Calculated properties

[transition-state theory with Eckart tunneling on ωB97M-V//ωB97X-D3(BJ)] vapor-phase oxidative addition (OA) step IrH(CO)3 + Si2H6 → IrH(SiH3)2(CO)3 (remark: this method missed its lab check on rates; may be far slower at low pressure): log10 of the rate constant in cm³ molecule⁻¹ s⁻¹ (100 °C, high-pressure limit) = -16.9, log10 of the rate constant in cm³ molecule⁻¹ s⁻¹ (200 °C, high-pressure limit) = -16.4, log10 of the rate constant in cm³ molecule⁻¹ s⁻¹ (300 °C, high-pressure limit) = -16.1, log10 of the rate constant in cm³ molecule⁻¹ s⁻¹ (400 °C, high-pressure limit) = -15.8
[transition-state theory with Eckart tunneling on ωB97M-V//ωB97X-D3(BJ)] gas-phase reaction SiH3N(CH3)2 + CH3CH(CH3)OH → SiH3OCH(CH3)2 + HN(CH3)2 (remark: this method missed its lab check on rates): log10 of the rate constant in cm³ molecule⁻¹ s⁻¹ (100 °C, high-pressure limit) = -23.1, log10 of the rate constant in cm³ molecule⁻¹ s⁻¹ (200 °C, high-pressure limit) = -21.6, log10 of the rate constant in cm³ molecule⁻¹ s⁻¹ (300 °C, high-pressure limit) = -20.6, log10 of the rate constant in cm³ molecule⁻¹ s⁻¹ (400 °C, high-pressure limit) = -19.9
[transition-state theory with Eckart tunneling on PBE0-D3(BJ)//ωB97X-D3(BJ)] gas-phase protolysis Pt(MeCp)(CH3)2I + HI → Pt(MeCp)(CH3)I2 + CH4 (remark: the same calculation in ωB97M-V missed its lab check on rates): log10 of the rate constant in cm³ molecule⁻¹ s⁻¹ (100 °C, high-pressure limit) = -27.1, log10 of the rate constant in cm³ molecule⁻¹ s⁻¹ (200 °C, high-pressure limit) = -24.3, log10 of the rate constant in cm³ molecule⁻¹ s⁻¹ (300 °C, high-pressure limit) = -22.5, log10 of the rate constant in cm³ molecule⁻¹ s⁻¹ (400 °C, high-pressure limit) = -21.2
[transition-state theory with Eckart tunneling on PW6B95-D3(BJ)//ωB97X-D3(BJ)] abstraction reaction WO2Cl2 + SiCl3 → WO2Cl + SiCl4 in the gas phase (remark: not checked against measurements; strong spin-orbit coupling is left out): log10 of the rate constant in cm³ molecule⁻¹ s⁻¹ (100 °C, high-pressure limit) = -17.1, log10 of the rate constant in cm³ molecule⁻¹ s⁻¹ (200 °C, high-pressure limit) = -16.7, log10 of the rate constant in cm³ molecule⁻¹ s⁻¹ (300 °C, high-pressure limit) = -16.5, log10 of the rate constant in cm³ molecule⁻¹ s⁻¹ (400 °C, high-pressure limit) = -16.3
[transition-state theory with Eckart tunneling on PW6B95-D3(BJ)//ωB97X-D3(BJ)] bimolecular gas-phase exchange SiF4 + SiH2Cl2 → SiHF3 + SiHCl2F (remark: not checked against measurements): log10 of the rate constant in cm³ molecule⁻¹ s⁻¹ (100 °C, high-pressure limit) = -37.0, log10 of the rate constant in cm³ molecule⁻¹ s⁻¹ (200 °C, high-pressure limit) = -32.1, log10 of the rate constant in cm³ molecule⁻¹ s⁻¹ (300 °C, high-pressure limit) = -28.9, log10 of the rate constant in cm³ molecule⁻¹ s⁻¹ (400 °C, high-pressure limit) = -26.7
[transition-state theory with Eckart tunneling on PW6B95-D3(BJ)//ωB97X-D3(BJ)] the gas-phase ligand exchange MoHCp(CO)3 + AlCl3 → MoHCl(CO)3 + AlCpCl2 (remark: not checked against measurements; in ωB97M-V at 300 °C it's limited by the products' separation, so only an upper bound): log10 of the rate constant in cm³ molecule⁻¹ s⁻¹ (100 °C, high-pressure limit) = -32.5, log10 of the rate constant in cm³ molecule⁻¹ s⁻¹ (200 °C, high-pressure limit) = -27.2, log10 of the rate constant in cm³ molecule⁻¹ s⁻¹ (300 °C, high-pressure limit) = -23.7, log10 of the rate constant in cm³ molecule⁻¹ s⁻¹ (400 °C, high-pressure limit) = -21.4
[transition-state theory with Eckart tunneling on r2SCAN-D4//ωB97X-D3(BJ)] gas-phase protolysis Sc(Me-amd)Cp2 + N2H4 → Sc(Me-amd)(NH2NH)Cp + CpH, Me-amd: N,N'-dimethylacetamidinate (remark: the same calculation in ωB97M-V missed its lab check on rates): log10 of the rate constant in cm³ molecule⁻¹ s⁻¹ (100 °C, high-pressure limit) = -25.8, log10 of the rate constant in cm³ molecule⁻¹ s⁻¹ (200 °C, high-pressure limit) = -23.6, log10 of the rate constant in cm³ molecule⁻¹ s⁻¹ (300 °C, high-pressure limit) = -22.1, log10 of the rate constant in cm³ molecule⁻¹ s⁻¹ (400 °C, high-pressure limit) = -21.0
[transition-state theory with Eckart tunneling on ωB97M-V//ωB97X-D3(BJ)] the gas-phase reaction CH3CH2OH + SiCl(OSiH3)3 → HCl + Si(OSiH3)3(OCH2CH3), second reactant: a molecular model of a chloride; surface modeled: silica (remark: not checked against measurements): log10 of the rate constant in cm³ molecule⁻¹ s⁻¹ (100 °C, high-pressure limit) = -23.3, log10 of the rate constant in cm³ molecule⁻¹ s⁻¹ (200 °C, high-pressure limit) = -21.8, log10 of the rate constant in cm³ molecule⁻¹ s⁻¹ (300 °C, high-pressure limit) = -20.8, log10 of the rate constant in cm³ molecule⁻¹ s⁻¹ (400 °C, high-pressure limit) = -20.0
[transition-state theory with Eckart tunneling on CCSD(T)//ωB97X-D3(BJ)] the gas-phase abstraction SiCl(CH3)3 + CH3 → SiCl(CH2)(CH3)2 + CH4 (remark: this method's rates of abstraction were about tenfold off measurements): log10 of the rate constant in cm³ molecule⁻¹ s⁻¹ (100 °C, high-pressure limit) = -19.2, log10 of the rate constant in cm³ molecule⁻¹ s⁻¹ (200 °C, high-pressure limit) = -18.0, log10 of the rate constant in cm³ molecule⁻¹ s⁻¹ (300 °C, high-pressure limit) = -17.2, log10 of the rate constant in cm³ molecule⁻¹ s⁻¹ (400 °C, high-pressure limit) = -16.5
[transition-state theory with Eckart tunneling on ωB97M-V//ωB97X-D3(BJ)] bimolecular gas-phase exchange MoH3Cl + SiH4 → MoH4 + SiH3Cl (remark: not checked against measurements): log10 of the rate constant in cm³ molecule⁻¹ s⁻¹ (100 °C, high-pressure limit) = -22.7, log10 of the rate constant in cm³ molecule⁻¹ s⁻¹ (200 °C, high-pressure limit) = -20.5, log10 of the rate constant in cm³ molecule⁻¹ s⁻¹ (300 °C, high-pressure limit) = -19.1, log10 of the rate constant in cm³ molecule⁻¹ s⁻¹ (400 °C, high-pressure limit) = -18.0
[transition-state theory with Eckart tunneling on ωB97M-V//ωB97X-D3(BJ)] the gas-phase oxidative addition MoBr4 + CH4 → MoH(CH3)Br4 (remark: this method missed its lab check on rates; needs a change of spin, so may be far slower; may be far slower at low pressure): log10 of the rate constant in cm³ molecule⁻¹ s⁻¹ (100 °C, singlet path, high-pressure limit) = -45.0, log10 of the rate constant in cm³ molecule⁻¹ s⁻¹ (200 °C, singlet path, high-pressure limit) = -38.1, log10 of the rate constant in cm³ molecule⁻¹ s⁻¹ (300 °C, singlet path, high-pressure limit) = -33.6, log10 of the rate constant in cm³ molecule⁻¹ s⁻¹ (400 °C, singlet path, high-pressure limit) = -30.4
[transition-state theory with Eckart tunneling on PW6B95-D3(BJ)//ωB97X-D3(BJ)] protolysis reaction MoI4(g) + (CH3)2NNH2(g) → Mo(CH3N(CH3)NH)I3(g) + HI(g) (remark: the same calculation in ωB97M-V missed its lab check on rates; overstated, as the saddle lies below the reactants): log10 of the rate constant in cm³ molecule⁻¹ s⁻¹ (100 °C, high-pressure limit) = -17.0, log10 of the rate constant in cm³ molecule⁻¹ s⁻¹ (200 °C, high-pressure limit) = -16.7, log10 of the rate constant in cm³ molecule⁻¹ s⁻¹ (300 °C, high-pressure limit) = -16.4, log10 of the rate constant in cm³ molecule⁻¹ s⁻¹ (400 °C, high-pressure limit) = -16.2
[transition-state theory with Eckart tunneling on PW6B95-D3(BJ)//ωB97X-D3(BJ)] gas-phase ligand exchange Cu(dmap)2 + BCl3 → Cu(dmap)Cl + BCl2OCH(CH2N(CH3)2)(CH3), dmap: 1-dimethylamino-2-propoxide (remark: not checked against measurements; in ωB97M-V at 300 °C it's limited by collisions, so only an upper bound; overstated, as the saddle lies below the reactants): log10 of the rate constant in cm³ molecule⁻¹ s⁻¹ (100 °C, high-pressure limit) = -9.6, log10 of the rate constant in cm³ molecule⁻¹ s⁻¹ (200 °C, high-pressure limit) = -9.6, log10 of the rate constant in cm³ molecule⁻¹ s⁻¹ (300 °C, high-pressure limit) = -9.5, log10 of the rate constant in cm³ molecule⁻¹ s⁻¹ (400 °C, high-pressure limit) = -9.5
[transition-state theory with Eckart tunneling on PBE0-D3(BJ)//ωB97X-D3(BJ)] the gas-phase protolysis Ti(NH2)Cl3 + NH3 → Ti(NH2)2Cl2 + HCl (remark: the same calculation in ωB97M-V missed its lab check on rates): log10 of the rate constant in cm³ molecule⁻¹ s⁻¹ (100 °C, high-pressure limit) = -21.6, log10 of the rate constant in cm³ molecule⁻¹ s⁻¹ (200 °C, high-pressure limit) = -20.0, log10 of the rate constant in cm³ molecule⁻¹ s⁻¹ (300 °C, high-pressure limit) = -18.9, log10 of the rate constant in cm³ molecule⁻¹ s⁻¹ (400 °C, high-pressure limit) = -18.1
[transition-state theory with Eckart tunneling on PBE0-D3(BJ)//ωB97X-D3(BJ) (ωB97X-V for some structures)] gas-phase ligand-exchange reaction MoF5 + SiH3N(CH3)2 → Mo(N(CH3)2)F4 + SiH3F (remark: not checked against measurements; overstated, as the saddle lies below the reactants): log10 of the rate constant in cm³ molecule⁻¹ s⁻¹ (100 °C, high-pressure limit) = -9.8, log10 of the rate constant in cm³ molecule⁻¹ s⁻¹ (200 °C, high-pressure limit) = -11.0, log10 of the rate constant in cm³ molecule⁻¹ s⁻¹ (300 °C, high-pressure limit) = -11.9, log10 of the rate constant in cm³ molecule⁻¹ s⁻¹ (400 °C, high-pressure limit) = -12.5
[transition-state theory with Eckart tunneling on ωB97M-V//ωB97X-D3(BJ)] the gas-phase ligand exchange Ti(CH3)Cl3 + Zn(C2H5)2 → Ti(C2H5)Cl3 + Zn(C2H5)(CH3) (remark: not checked against measurements; a lower saddle may exist): log10 of the rate constant in cm³ molecule⁻¹ s⁻¹ (100 °C, high-pressure limit) = -19.8, log10 of the rate constant in cm³ molecule⁻¹ s⁻¹ (200 °C, high-pressure limit) = -19.1, log10 of the rate constant in cm³ molecule⁻¹ s⁻¹ (300 °C, high-pressure limit) = -18.6, log10 of the rate constant in cm³ molecule⁻¹ s⁻¹ (400 °C, high-pressure limit) = -18.2
[transition-state theory with Eckart tunneling on r2SCAN-D4//ωB97X-D3(BJ)] the gas-phase protolysis GeH4 + HBr → GeH3Br + H2 (remark: the same calculation in ωB97M-V missed its lab check on rates): log10 of the rate constant in cm³ molecule⁻¹ s⁻¹ (100 °C, high-pressure limit) = -32.2, log10 of the rate constant in cm³ molecule⁻¹ s⁻¹ (200 °C, high-pressure limit) = -27.8, log10 of the rate constant in cm³ molecule⁻¹ s⁻¹ (300 °C, high-pressure limit) = -24.9, log10 of the rate constant in cm³ molecule⁻¹ s⁻¹ (400 °C, high-pressure limit) = -22.9
[transition-state theory with Eckart tunneling on r2SCAN-D4//ωB97X-D3(BJ) (ωB97X-V for some structures)] gas-phase oxidative addition Ru(cymene) + CH3OH → RuH(cymene)(CH3O), cymene: p-cymene (remark: the same calculation in ωB97M-V missed its lab check on rates; needs a change of spin, so may be far slower; another path, which needs no crossing of spins, may set the rate; may be far slower at low pressure): log10 of the rate constant in cm³ molecule⁻¹ s⁻¹ (100 °C, singlet path, high-pressure limit) = -10.7, log10 of the rate constant in cm³ molecule⁻¹ s⁻¹ (200 °C, singlet path, high-pressure limit) = -11.8, log10 of the rate constant in cm³ molecule⁻¹ s⁻¹ (300 °C, singlet path, high-pressure limit) = -12.5, log10 of the rate constant in cm³ molecule⁻¹ s⁻¹ (400 °C, singlet path, high-pressure limit) = -13.0
[transition-state theory with Eckart tunneling on r2SCAN-D4//ωB97X-D3(BJ)] Rh(Me-amd)(CO)2(g) + O(g) → Rh(CH3NC(CH2)NCH3)(CO)2(g) + OH(g), Me-amd: N,N'-dimethylacetamidinate (remark: not checked against measurements; overstated, as the saddle lies below the reactants): log10 of the rate constant in cm³ molecule⁻¹ s⁻¹ (100 °C, high-pressure limit) = -9.2, log10 of the rate constant in cm³ molecule⁻¹ s⁻¹ (200 °C, high-pressure limit) = -9.2, log10 of the rate constant in cm³ molecule⁻¹ s⁻¹ (300 °C, high-pressure limit) = -9.2, log10 of the rate constant in cm³ molecule⁻¹ s⁻¹ (400 °C, high-pressure limit) = -9.1
[transition-state theory with Eckart tunneling on PW6B95-D3(BJ)//ωB97X-D3(BJ)] gas-phase silylation Co(tmeda)Cl2 + SiHCl3 → Co(SiCl3)(tmeda)Cl + HCl, tmeda: tetramethylethylenediamine (remark: not checked against measurements): log10 of the rate constant in cm³ molecule⁻¹ s⁻¹ (100 °C, high-pressure limit) = -35.7, log10 of the rate constant in cm³ molecule⁻¹ s⁻¹ (200 °C, high-pressure limit) = -31.4, log10 of the rate constant in cm³ molecule⁻¹ s⁻¹ (300 °C, high-pressure limit) = -28.6, log10 of the rate constant in cm³ molecule⁻¹ s⁻¹ (400 °C, high-pressure limit) = -26.6
[transition-state theory with Eckart tunneling on ωB97M-V//ωB97X-D3(BJ)] gas-phase abstraction Ni(Me-amd)2 + OH → Ni(CH3NC(CH2)NCH3)(Me-amd) + H2O, Me-amd: N,N'-dimethylacetamidinate (remark: not checked against measurements; overstated, as the saddle lies below the reactants): log10 of the rate constant in cm³ molecule⁻¹ s⁻¹ (100 °C, high-pressure limit) = -9.3, log10 of the rate constant in cm³ molecule⁻¹ s⁻¹ (200 °C, high-pressure limit) = -9.3, log10 of the rate constant in cm³ molecule⁻¹ s⁻¹ (300 °C, high-pressure limit) = -9.6, log10 of the rate constant in cm³ molecule⁻¹ s⁻¹ (400 °C, high-pressure limit) = -10.1
[transition-state theory with Eckart tunneling on PBE0-D3(BJ)//ωB97X-D3(BJ)] gas-phase reaction Ti(OH)2Br2 + H2O → Ti(OH)3Br + HBr (remark: the same calculation in ωB97M-V missed its lab check on rates): log10 of the rate constant in cm³ molecule⁻¹ s⁻¹ (100 °C, high-pressure limit) = -16.4, log10 of the rate constant in cm³ molecule⁻¹ s⁻¹ (200 °C, high-pressure limit) = -15.8, log10 of the rate constant in cm³ molecule⁻¹ s⁻¹ (300 °C, high-pressure limit) = -15.4, log10 of the rate constant in cm³ molecule⁻¹ s⁻¹ (400 °C, high-pressure limit) = -15.1
[transition-state theory with Eckart tunneling on r2SCAN-D4//ωB97X-D3(BJ)] gas-phase reaction SiF2(CH3)(N(CH3)2) + HF → SiF3N(CH3)2 + CH4 (remark: the same calculation in ωB97M-V missed its lab check on rates): log10 of the rate constant in cm³ molecule⁻¹ s⁻¹ (100 °C, high-pressure limit) = -29.5, log10 of the rate constant in cm³ molecule⁻¹ s⁻¹ (200 °C, high-pressure limit) = -26.3, log10 of the rate constant in cm³ molecule⁻¹ s⁻¹ (300 °C, high-pressure limit) = -24.1, log10 of the rate constant in cm³ molecule⁻¹ s⁻¹ (400 °C, high-pressure limit) = -22.6
[transition-state theory with Eckart tunneling on r2SCAN-D4//ωB97X-D3(BJ) (ωB97X-V for some structures)] the gas-phase abstraction Ni(dmap)2 + OH → Ni(CH3N(CH2)CH2CH(CH3)O)(dmap) + H2O, dmap: 1-dimethylamino-2-propoxide (remark: not checked against measurements; overstated, as the saddle lies below the reactants): log10 of the rate constant in cm³ molecule⁻¹ s⁻¹ (100 °C, high-pressure limit) = -9.3, log10 of the rate constant in cm³ molecule⁻¹ s⁻¹ (200 °C, high-pressure limit) = -9.2, log10 of the rate constant in cm³ molecule⁻¹ s⁻¹ (300 °C, high-pressure limit) = -9.2, log10 of the rate constant in cm³ molecule⁻¹ s⁻¹ (400 °C, high-pressure limit) = -9.1
[transition-state theory with Eckart tunneling on r2SCAN-D4//ωB97X-D3(BJ)] bimolecular gas-phase exchange BBr(CH3)2 + Al(CH3)3 → B(CH3)3 + Al(CH3)2Br (remark: not checked against measurements; overstated, as the saddle lies below the reactants): log10 of the rate constant in cm³ molecule⁻¹ s⁻¹ (100 °C, high-pressure limit) = -12.7, log10 of the rate constant in cm³ molecule⁻¹ s⁻¹ (200 °C, high-pressure limit) = -13.3, log10 of the rate constant in cm³ molecule⁻¹ s⁻¹ (300 °C, high-pressure limit) = -13.5, log10 of the rate constant in cm³ molecule⁻¹ s⁻¹ (400 °C, high-pressure limit) = -13.7
[transition-state theory with Eckart tunneling on PBE0-D3(BJ)//ωB97X-D3(BJ)] gas-phase protolysis MoCp2Cl2 + N2H4 → Mo(NH2NH)CpCl2 + CpH (remark: the same calculation in ωB97M-V missed its lab check on rates; needs a change of spin, so may be far slower; a far lower saddle may exist): log10 of the rate constant in cm³ molecule⁻¹ s⁻¹ (100 °C, triplet path, high-pressure limit) = -25.6, log10 of the rate constant in cm³ molecule⁻¹ s⁻¹ (200 °C, triplet path, high-pressure limit) = -23.2, log10 of the rate constant in cm³ molecule⁻¹ s⁻¹ (300 °C, triplet path, high-pressure limit) = -21.7, log10 of the rate constant in cm³ molecule⁻¹ s⁻¹ (400 °C, triplet path, high-pressure limit) = -20.5
[transition-state theory with Eckart tunneling on r2SCAN-D4//ωB97X-D3(BJ)] gas-phase reaction MoCl3F3 + HCl → MoCl4F2 + HF (remark: the same calculation in ωB97M-V missed its lab check on rates): log10 of the rate constant in cm³ molecule⁻¹ s⁻¹ (100 °C, high-pressure limit) = -24.1, log10 of the rate constant in cm³ molecule⁻¹ s⁻¹ (200 °C, high-pressure limit) = -21.9, log10 of the rate constant in cm³ molecule⁻¹ s⁻¹ (300 °C, high-pressure limit) = -20.4, log10 of the rate constant in cm³ molecule⁻¹ s⁻¹ (400 °C, high-pressure limit) = -19.4
[transition-state theory with Eckart tunneling on PBE0-D3(BJ)//ωB97X-D3(BJ)] gas-phase reaction WH(O)2Cl + H2 → WH2(O)2 + HCl (remark: the same calculation in ωB97M-V missed its lab check on rates): log10 of the rate constant in cm³ molecule⁻¹ s⁻¹ (100 °C, high-pressure limit) = -29.5, log10 of the rate constant in cm³ molecule⁻¹ s⁻¹ (200 °C, high-pressure limit) = -25.9, log10 of the rate constant in cm³ molecule⁻¹ s⁻¹ (300 °C, high-pressure limit) = -23.5, log10 of the rate constant in cm³ molecule⁻¹ s⁻¹ (400 °C, high-pressure limit) = -21.8
[transition-state theory with Eckart tunneling on r2SCAN-D4//ωB97X-D3(BJ)] the gas-phase protolysis Rh(CH2CHCHCH2)Cp + CH3CH2OH → Rh(CH2CHCHCH2)(CH3CH2O) + CpH (remark: the same calculation in ωB97M-V missed its lab check on rates): log10 of the rate constant in cm³ molecule⁻¹ s⁻¹ (100 °C, high-pressure limit) = -30.9, log10 of the rate constant in cm³ molecule⁻¹ s⁻¹ (200 °C, high-pressure limit) = -26.8, log10 of the rate constant in cm³ molecule⁻¹ s⁻¹ (300 °C, high-pressure limit) = -24.6, log10 of the rate constant in cm³ molecule⁻¹ s⁻¹ (400 °C, high-pressure limit) = -23.1
[transition-state theory with Eckart tunneling on PBE0-D3(BJ)//ωB97X-D3(BJ)] gas-phase protolysis Zr(N(CH3)2)4 + N2H4 → Zr(N(CH3)2)3(NH2NH) + HN(CH3)2 (remark: the same calculation in ωB97M-V missed its lab check on rates; overstated, as the saddle lies below the reactants): log10 of the rate constant in cm³ molecule⁻¹ s⁻¹ (100 °C, high-pressure limit) = -13.9, log10 of the rate constant in cm³ molecule⁻¹ s⁻¹ (200 °C, high-pressure limit) = -14.2, log10 of the rate constant in cm³ molecule⁻¹ s⁻¹ (300 °C, high-pressure limit) = -14.3, log10 of the rate constant in cm³ molecule⁻¹ s⁻¹ (400 °C, high-pressure limit) = -14.3
[transition-state theory with Eckart tunneling on PW6B95-D3(BJ)//ωB97X-D3(BJ)] the gas-phase ligand exchange PtH(CH3)2Cp + SiH4 → PtH2(CH3)Cp + SiH3CH3 (remark: not checked against measurements): log10 of the rate constant in cm³ molecule⁻¹ s⁻¹ (100 °C, high-pressure limit) = -41.1, log10 of the rate constant in cm³ molecule⁻¹ s⁻¹ (200 °C, high-pressure limit) = -35.4, log10 of the rate constant in cm³ molecule⁻¹ s⁻¹ (300 °C, high-pressure limit) = -31.7, log10 of the rate constant in cm³ molecule⁻¹ s⁻¹ (400 °C, high-pressure limit) = -29.1
[transition-state theory with Eckart tunneling on PW6B95-D3(BJ)//ωB97X-D3(BJ)] the gas-phase ligand exchange WO(C2H5)F3 + Zn(C2H5)2 → WO(C2H5)2F2 + Zn(C2H5)F (remark: not checked against measurements; overstated, as the saddle lies below the reactants): log10 of the rate constant in cm³ molecule⁻¹ s⁻¹ (100 °C, high-pressure limit) = -15.5, log10 of the rate constant in cm³ molecule⁻¹ s⁻¹ (200 °C, high-pressure limit) = -15.7, log10 of the rate constant in cm³ molecule⁻¹ s⁻¹ (300 °C, high-pressure limit) = -15.8, log10 of the rate constant in cm³ molecule⁻¹ s⁻¹ (400 °C, high-pressure limit) = -15.8